Computed values

## Al2GeN4Zn in P-42m, no. 111, temperature: 300, grain: 20
DFT (r2SCAN) results
lattice thermal conductivity in its best direction at 300 K by the Boltzmann equation in r2SCAN: 93.47 W/(m K)
mean lattice thermal conductivity with one isotope of each element at 300 K by the Boltzmann equation in r2SCAN: 99.77 W/(m K)
share of the heat-carrying phonons' scattering that is by four-phonon collisions at 300 K by the Boltzmann equation in r2SCAN: 2.6 %
free path beyond which half of the heat is carried at 300 K by the Boltzmann equation in r2SCAN: 290.6 nm
lattice thermal conductivity along a at 300 K by the Boltzmann equation in r2SCAN: 93.47 W/(m K)
lattice thermal conductivity along b at 300 K by the Boltzmann equation in r2SCAN: 93.47 W/(m K)

## CuInMgTe3 in Cm, no. 8
r2SCAN+rVV10 results
lattice thermal conductivity in its best direction at 300 K by the Boltzmann equation in r2SCAN: 7.20 W/(m K)

## Li4Cu2TaVS8 in P-4m2, temperature: 300
DFT (r2SCAN) results
lattice thermal conductivity in its best direction at 300 K by the Boltzmann equation in r2SCAN: 7.87 W/(m K)
mean lattice thermal conductivity with one isotope of each element at 300 K by the Boltzmann equation in r2SCAN: 4.27 W/(m K)
share of the heat-carrying phonons' scattering that is by four-phonon collisions at 300 K by the Boltzmann equation in r2SCAN: 20.2 %
free path beyond which half of the heat is carried at 300 K by the Boltzmann equation in r2SCAN: 45.4 nm
lattice thermal conductivity along a at 300 K by the Boltzmann equation in r2SCAN: 2.42 W/(m K)
lattice thermal conductivity along b at 300 K by the Boltzmann equation in r2SCAN: 2.42 W/(m K)

## K2NiP2 in Cmcm, temperature: 300
DFT (r2SCAN) results
lattice thermal conductivity in its best direction at 300 K by the Boltzmann equation in r2SCAN: 2.26 W/(m K)
mean lattice thermal conductivity with one isotope of each element at 300 K by the Boltzmann equation in r2SCAN: 1.62 W/(m K)
share of the heat-carrying phonons' scattering that is by four-phonon collisions at 300 K by the Boltzmann equation in r2SCAN: 13.1 %
free path beyond which half of the heat is carried at 300 K by the Boltzmann equation in r2SCAN: 11.5 nm
lattice thermal conductivity along a at 300 K by the Boltzmann equation in r2SCAN: 1.45 W/(m K)
lattice thermal conductivity along b at 300 K by the Boltzmann equation in r2SCAN: 1.13 W/(m K)